DFT results

Calculations on a Ca substitutional on Hf (CaHf) in monoclinic hafnia in P2₁/c (charge -2, no free-carrier scattering, 1e20 defects/cm³) with PBEsol (partly with r2SCAN force constants) + T-matrix and Boltzmann transport (remark: the same calculation in r2SCAN missed its lab check on dopants that give free carriers; the defect's scattering is probably a little low; the host's anharmonic force constants fit less well than usual) yield an average rate of phonon scattering by defects at 1.5 THz from bond-stiffness changes alone of 2.2 ns⁻¹, an average rate of phonon scattering by defects at 2 THz from bond-stiffness changes alone of 7.9 ns⁻¹, an average rate of phonon scattering by defects at 3 THz from bond-stiffness changes alone of 32 ns⁻¹, an average rate of phonon scattering by defects at 4 THz from bond-stiffness changes alone of 48 ns⁻¹, an average rate of phonon scattering by defects at 6 THz from bond-stiffness changes alone of 75 ns⁻¹ and an average rate of phonon scattering by defects at 8 THz from bond-stiffness changes alone of 71 ns⁻¹.
With HSE06 (partly with r2SCAN force constants) + T-matrix and Boltzmann transport, we obtain for a Nb substitutional on Si (NbSi) in zinc-blende GeSi (ordered model, charge -1, 2 unpaired electrons, no free-carrier scattering, 1e20 defects/cm³) (remark: the same calculation in r2SCAN missed its lab check on dopants that give free carriers; leaves out scattering by the defect's spin or reorientation; from a small supercell, whose images affect the defect strongly; the real, disordered material conducts heat much less well) an average rate of phonon scattering by defects at 0.5 THz from bond-stiffness changes alone of 0.035 ns⁻¹, an average rate of phonon scattering by defects at 1 THz from bond-stiffness changes alone of 0.62 ns⁻¹, an average rate of phonon scattering by defects at 1.5 THz from bond-stiffness changes alone of 4.2 ns⁻¹, an average rate of phonon scattering by defects at 2 THz from bond-stiffness changes alone of 28 ns⁻¹, an average rate of phonon scattering by defects at 3 THz from bond-stiffness changes alone of 140 ns⁻¹ and an average rate of phonon scattering by defects at 4 THz from bond-stiffness changes alone of 81 ns⁻¹.
Calculations on a Cl substitutional on As (ClAs) in cubic boron arsenide in F4̄3m (neutral, 2 unpaired electrons, 1e20 defects/cm³) with PBEsol (partly with r2SCAN force constants) + T-matrix and Boltzmann transport (remark: the same calculation in r2SCAN missed its lab check; leaves out scattering by the defect's spin or reorientation; from a small supercell, whose images affect the defect strongly) yield an average rate of phonon scattering by defects at 1.5 THz from bond-stiffness changes alone of 0.87 ns⁻¹, an average rate of phonon scattering by defects at 2 THz from bond-stiffness changes alone of 25 ns⁻¹, an average rate of phonon scattering by defects at 3 THz from bond-stiffness changes alone of 44 ns⁻¹, an average rate of phonon scattering by defects at 4 THz from bond-stiffness changes alone of 97 ns⁻¹, an average rate of phonon scattering by defects at 6 THz from bond-stiffness changes alone of 59 ns⁻¹ and an average rate of phonon scattering by defects at 8 THz from bond-stiffness changes alone of 63 ns⁻¹.
With HSE06 (partly with r2SCAN force constants) + T-matrix and Boltzmann transport, we obtain for a P substitutional on Si (PSi) in 3C-silicon carbide in F4̄3m (charge +1, no free-carrier scattering, 1e20 defects/cm³) (remark: the same calculation in r2SCAN missed its lab check on dopants that give free carriers; the defect's scattering is probably a little low) an average rate of phonon scattering by defects at 2 THz from bond-stiffness changes alone of 0.0039 ns⁻¹, an average rate of phonon scattering by defects at 3 THz from bond-stiffness changes alone of 0.020 ns⁻¹, an average rate of phonon scattering by defects at 4 THz from bond-stiffness changes alone of 0.072 ns⁻¹, an average rate of phonon scattering by defects at 6 THz from bond-stiffness changes alone of 0.66 ns⁻¹, an average rate of phonon scattering by defects at 8 THz from bond-stiffness changes alone of 3.9 ns⁻¹ and an average rate of phonon scattering by defects at 12 THz from bond-stiffness changes alone of 11 ns⁻¹.